DFT results

| crystal | space group | theory | calculated band gap [eV] |
|---|---|---|---|
| Cd-Sn-Pb-Bi compound Cd₂SnPbBi₄ | I-4, no. 82 | hybrid DFT (HSE06) | 0.00 |